- Pt₄CoNi₃Ga₄ (#2): HSE06 net moment 0.32 μB/atom
- RhNi₄Cu₄ (001) surface (#139), 7.0 Å thick film: r2SCAN (remark: doubtful) net moment 0.39 μB/atom
- MnZn2N3 (Cmc21), (100) surface, 14.1 Å film: WC (remark: not the ground state) net moment 0.31 μB/atom
- Fe₂PtAl₃ (#123): PBEsol net moment 0.06 μB/atom
- Pd₄Pt₂CoAl₂ (#8): SOGGA net moment 0.26 μB/atom
- MnFe₂Ni (100) surface (#139), 5.2 Å thick film: HISS net moment 2.76 μB/atom
- Mg₂NiBr₆ (#12): rVV10 net moment 0.22 μB/atom
- hexagonal close-packed nickel: r2SCAN net moment 0.73 μB/atom; vs observed: Ni (Fm-3m): saturation moment per atom = 0.6 μB (bulk value)
- BaAgCrTe₃ (001) surface (#11), 9.5 Å thick film: HSE06 net moment 0.50 μB/atom
- RaMnSbF (100) surface (#129), 9.0 Å thick film: HSE03 (remark: not the ground state) net moment 1.00 μB/atom
- RuCoNi2 (R-3m), (11-20) surface, 6.3 Å film: PBEsol net moment 0.79 μB/atom
- MnFeCo3Ni3 (C2/m): HSE06 net moment 1.86 μB/atom